Calculated properties

Ta14NbW (Cmmm); r²SCAN; states at Fermi level with spin-orbit coupling 1.16 per eV per atom; cohesive energy with spin-orbit coupling 7.46 eV/atom
CaHfIr$_{2}$ (P4/mmm); r²SCAN; states at the Fermi level per eV per atom of its element (Ca 3d) 0.14; states at the Fermi level per eV per atom of its element (Hf 5d) 0.20; states at the Fermi level per eV per atom of its element (Ir 5d) 0.26
K$_{2}$Mg$_{3}$SiP$_{4}$ (C222); r²SCAN; hole mass (along b) 0.61 m_e; hole mass (along a) 0.97 m_e; hole mass (along c) 1.3 m_e
TiNb$_{3}$Ir$_{4}$ (P4/mmm); r²SCAN; energy of formation -0.7 eV per atom
Mg$_{12}$Ag$_{6}$Al (R$\bar{3}$); r²SCAN; colour CIELAB (L*) 93; colour CIELAB (a*) 0.00; colour CIELAB (b*) 0.00; colour CIELAB (C*) 1
NaCaYH$_{6}$ (P$\bar{6}$); r²SCAN; electron mass (in the ab plane) 1.6 m_e; electron mass (along c) 0.61 m_e
HfCuSn (P6$_{3}$mc); r²SCAN; interband ε2 (3 eV) 14; interband ε2 (5 eV) 11
PbAlTeO$_{6}$ (P$\bar{3}$1c); r²SCAN; electrons per atom (filled shells, Pb 6s) 1.5; band centre from the Fermi level (filled shells, Pb 6s) -6.14 eV; electrons per atom (filled shells, Pb 6p) 0.9; band centre from the Fermi level (filled shells, Pb 6p) -4.55 eV; electrons per atom (filled shells, Al 3p) 0.6; band centre from the Fermi level (filled shells, Al 3p) -4.92 eV
LaNiZn$_{2}$ (R3m); r²SCAN; resistivity times mean free path along worst axis 25.8 ×10⁻¹⁶ Ω m²
Sc4CNS2 (P-3m1); r²SCAN; mean Bader charge (Sc) 1.75 e; mean Bader charge (C) -2.18 e; mean Bader charge (N) -1.99 e; mean Bader charge (S) -1.41 e
Zr$_{2}$Ni$_{2}$Sn (P4$_{2}$/mnm); r²SCAN; electrons per atom (filled shells, Sn 5p) 3.0; band centre from the Fermi level (filled shells, Sn 5p) -3.40 eV
Ca$_{3}$MgO (Pm$\bar{3}$m); r²SCAN; elastic constant (C11) 60.2 GPa; elastic constant (C12) 36.0 GPa; elastic constant (C44) 44.2 GPa
La$_{2}$Ni$_{4}$AlSi$_{3}$ (P$\bar{4}$m2); r²SCAN; electrons per atom (filled shells, Al 3p) 2.2; band centre from the Fermi level (filled shells, Al 3p) -3.47 eV; electrons per atom (filled shells, Si 3p) 3.0; band centre from the Fermi level (filled shells, Si 3p) -3.15 eV
Fe$_{3}$OF$_{7}$ (Cc); HSE06; computed least direct gap 4.01 eV
Mn3Ta2Se8 (Pbam); r²SCAN; energy of formation -0.8 eV per atom
SrTiV$_{2}$O$_{8}$ (C2/m); r²SCAN; shear modulus 36.2 GPa; Young's modulus 90.9 GPa; Poisson ratio 0.26; density 3.52 g/cm³; hydrostatic bulk modulus 52.3 GPa; universal anisotropy index 1.4
Cs$_{2}$CaTa$_{6}$Cl$_{18}$ (R$\bar{3}$); r²SCAN; mean Bader charge (Cs) 0.89 e; mean Bader charge (Ca) 1.63 e; mean Bader charge (Ta) 1.44 e; mean Bader charge (Cl) -0.67 e
C22H24CdCl2N8O2S2 (P-1); r²SCAN+rVV10; energy of formation -0.1 eV per atom
CaCu$_{2}$Si$_{2}$ (I4/mmm); r²SCAN; permittivity at 633 nm (ε1) -1.6; permittivity at 633 nm (ε2) 7.5
K$_{2}$NaNpO$_{5}$ (Immm); r²SCAN shifted to the HSE06 gap; refractive index at long wavelengths 1.83; electronic permittivity 3.35; refractive index at 589 nm 1.89; birefringence at long wavelengths 0.041; birefringence at 589 nm 0.025; Abbe number 20
NaZn$_{2}$(HPO$_{4}$)(PO$_{4}$) (P$\bar{1}$); r²SCAN; quadrupole coupling size (H) 0.196 MHz; highest NQR line (H) 0.154 MHz
Mg$_{3}$Ga$_{5}$ (Cmcm); r²SCAN; states at the Fermi level 0.22 per eV per atom
La$_{2}$CuAu$_{3}$Ge$_{4}$ (P$\bar{4}$m2); r²SCAN; interband ε2 (0.5 eV) 63; interband ε2 (0.75 eV) 34; interband ε2 (1 eV) 24; interband ε2 (1.25 eV) 19; interband ε2 (1.5 eV) 19; interband ε2 (2 eV) 20
Ca2RhSnGe (C2/m); r²SCAN; quadrupole coupling size (Ge) 50.9 MHz; highest NQR line (Ge) 8.17 MHz
Hf2TiPd4Sb4 (I-42m); r²SCAN; distance to the next valence band 0.35 eV
K$_{2}$Mg$_{2}$SbAs (P4mm); r²SCAN+rVV10; mean electron mass 0.22 electron masses
K$_{3}$CeNp$_{2}$Te$_{6}$ (C2/m); HSE06; computed least direct gap 1.99 eV
Na$_{2}$Mg$_{2}$WO$_{6}$ (C2/m); r²SCAN shifted to the HSE06 gap; refractive index at 589 nm (nearly perpendicular to the ab plane) 1.85; refractive index at 589 nm (at 3° from a) 1.94; refractive index at 589 nm (along b) 1.96
Ta$_{2}$V$_{3}$P$_{2}$ (C2/m); r²SCAN; elastic constant (C46) 4.6 GPa
Ba$_{6}$Ag$_{5}$ (Immm); r²SCAN; elastic constant (C11) 36.3 GPa; elastic constant (C12) 12.8 GPa; elastic constant (C13) 16.6 GPa; elastic constant (C22) 38.6 GPa; elastic constant (C23) 13.2 GPa; elastic constant (C33) 35.4 GPa
Be$_{4}$Te$_{3}$Se (P$\bar{4}$m2); GW (G0W0 from r²SCAN); computed least direct gap 3.24 eV; quasiparticle weight at valence top 0.80; quasiparticle weight at conduction bottom 0.82; computed band gap with spin-orbit coupling 2.97 eV; computed least direct gap with spin-orbit coupling 2.97 eV
C40H32N2O4 (P-1); r²SCAN+rVV10; volume 9 Å³ per atom